Formula, Symmetry, Case, Functional, Mean phonon thermal conductivity at 100 K from Boltzmann transport with the HSE06 hybrid functional [W m⁻¹ K⁻¹], "κL along the lowest-κ direction at 100 K (HSE06, BTE) [W m⁻¹ K⁻¹]", Ratio of maximum to minimum directional lattice thermal conductivity at 100 K from the Boltzmann transport equation with HSE06, Average phonon broadening relative to mode frequency at 100 K from the BTE with the HSE06 hybrid functional [%], Relative weight of the Wigner coherence term in κ_lat at 100 K (BTE with the HSE06 hybrid functional) [%]
lithium yttrium tetrafluoride, P4/nbm, temperature: 100, Boltzmann equation in the hybrid HSE06, 38.28, 23.30, 1.96, 0.50, 0.00